First-principles data

K2SiP2 (Ibam); LAK; crystallographic density D$_{x}$ 2.07 g/cc; energy relative to the most stable decomposition products -110 meV/atom